Computed values

TiSi2 [#70], K diffusion via vacancies, on the Si sublattice, in a pair with one Si vacancy, cell setting with a < b < c | PBEsol on r2SCAN geometries (remark: not checked against measurements; activation energies built on it missed their lab check) | migration barrier (along [1-10]) 2.00 eV | upper bound on the migration barrier (in all three dimensions) 2.09 eV | top of the highest hop in which the guest moves (above the lowest guest-vacancy pair) 1.73 eV
Mo2N [#141], Fe diffusing interstitially | optB86b-vdW on r2SCAN geometries (remark: not checked against measurements; the host's order may not be its lowest; the perfect host can distort, which makes this less sure) | migration barrier (in all three dimensions) 1.21 eV | solution energy at the highest saddle (against bulk Fe) 4.21 eV
Nb4N3 [#139], Ca diffusion via vacancies, replacing niobium, with a niobium-site vacancy as its partner | optB86b-vdW on r2SCAN geometries (remark: not checked against measurements; activation energies built on it missed their lab check) | migration barrier (within the (001) plane) 3.38 eV | upper bound on the migration barrier (in all three dimensions) 4.65 eV | top of the highest hop in which the guest moves (above the lowest guest-vacancy pair) 3.33 eV
Al2Au [#225], Ti diffusion via vacancies, replacing aluminum, with an aluminum-site vacancy as its partner | RPBE on r2SCAN geometries (remark: not checked against measurements; activation energies built on it missed their lab check) | migration barrier (in all three dimensions) 0.93 eV | top of the highest hop in which the guest moves (above the lowest guest-vacancy pair) 0.86 eV
zinc blende InP, Hf diffusing interstitially, path: the lowest for long-range travel, charge +4 | GGA-PBEsol | migration barrier 2.37 eV
Ti5Si3 [#193], Rh diffusing interstitially | RPBE on r2SCAN geometries (remark: not checked against measurements; a structure wasn't relaxed in its final electronic state) | migration barrier (along [001]) 0.54 eV | migration barrier (in all three dimensions) 2.44 eV | solution energy at the highest saddle (against bulk Rh) 0.87 eV
diffusion of the pair of substitutional Ti and a vacancy on Al sites along the Σ5 (310)[001] symmetric tilt grain boundary in CsCl-type IrAl | r²SCAN (remark: not checked against measurements) | migration barrier (along [001]) 2.30 eV | migration barrier (along [1-30]) 4.57 eV | migration barrier in the easiest direction minus the bulk's -1.38 eV | migration barrier in the easiest direction minus the bulk's, plus the segregation energy -1.71 eV
Ti2CN [#141], Mn diffusion via vacancies, atomically ordered alloy, impurity substituting for titanium and paired with a vacant titanium site | RPBE on r2SCAN geometries (remark: not checked against measurements; activation energies built on it missed their lab check) | migration barrier (in all three dimensions) 3.72 eV | top of the highest hop in which the guest moves (above the lowest guest-vacancy pair) 2.67 eV
fcc Au, V_Au-mediated Ga_Au diffusion, path: the lowest for long-range travel | GGA-PBEsol | migration barrier 0.47 eV
HfN [#225], Fe diffusing interstitially | PBEsol on r2SCAN geometries (remark: not checked against measurements) | migration barrier (in all three dimensions) 0.32 eV | solution energy at the highest saddle (against bulk Fe) 7.29 eV | energy of the true interstitial above the lowest form, where it takes a host atom's site 0.00 eV | migration barrier as a true interstitial, never resting on a host atom's site 0.32 eV
diffusion of the interstitial Cu along the Σ9 (221)[1-10] symmetric tilt grain boundary in rock-salt TiN | r²SCAN (remark: not checked against measurements; a path might leave an antisite behind) | migration barrier (along [11-4]) 4.44 eV | migration barrier in the easiest direction minus the bulk's 0.19 eV | migration barrier in the easiest direction minus the bulk's, plus the segregation energy -6.22 eV
TaSi2 [#180], La diffusion via vacancies, replacing silicon, with a silicon-site vacancy as its partner | optB86b-vdW on r2SCAN geometries (remark: not checked against measurements; activation energies built on it missed their lab check) | migration barrier (along [001]) 2.86 eV | upper bound on the migration barrier (in all three dimensions) 3.30 eV | top of the highest hop in which the guest moves (above the lowest guest-vacancy pair) 2.82 eV